Pb₃MgTa₂O₉ (space group P-3m1, #164) was studied in DFT-r2SCAN, where its distance to the next valence band equals 0.25 eV.
SrNi(SeO₄)₂ (space group R-3, #148) was studied in r2SCAN+U, where its electron density of states mass equals 0.33 m_e, its effective density of conduction states at 300 K equals 4.8e+18 per cm³, its distance to the next conduction band of its spin equals 0.71 eV, its distance to the conduction bottom of the other spin equals 0.07 eV, its hole mass equals 4.3 m_e and its hole density of states mass equals 6.4 m_e.
Within r2SCAN shifted to the HSE06 gap+SOC, Na₂LiTlBr₄ (space group Cmcm, #63) is found to have a refractive index at long wavelengths of 1.85, an electronic permittivity of 3.44, a refractive index at 589 nm of 1.91, a birefringence at long wavelengths of 0.023, a birefringence at 589 nm of 0.023 and a Abbe number of 22.
Within r2SCAN+rVV10, KGaGeS₄ (space group P2₁, #4) is found to have a nearest neighbours (Ge–S) of 2.20 Å, a nearest neighbours (Ga–S) of 2.22 Å and a nearest neighbours (K–S) of 3.23 Å.